1. orthorhombic LaFeRu [No. 74]: r²SCAN resistivity times mean free path along worst axis 25.3 ×10⁻¹⁶ Ω m²
2. hexagonal Sc10RuZn3 [No. 194]: r²SCAN field gradient Vzz (Ru) 13.9 ×10²¹ V/m², field gradient's asymmetry (Ru) 0.00, quadrupole coupling size (Ru) 154 MHz, highest NQR line (Ru) 46.3 MHz, field gradient Vzz (Zn) -2.69 ×10²¹ V/m², field gradient's asymmetry (Zn) 0.38
3. hexagonal BaMg3In2 [No. 194]: r²SCAN unscreened plasma energy of free electrons 3.93 eV, lowest plasmon 10.11 eV, plasmonic quality −ε1/ε2 at 633 nm 0.62, sunlight absorbed by an opaque piece 37 %, daylight through a 10 nm film 28 %, width of hyperbolic range 0.00 eV
4. triclinic C20H8F12N2O8Ru2 [No. 2]: r2SCAN+rVV10 nearest neighbours (H–C) 1.08 Å, nearest neighbours (C–O) 1.25 Å, nearest neighbours (C–F) 1.33 Å, nearest neighbours (N–C) 1.35 Å, nearest neighbours (Ru–O) 2.06 Å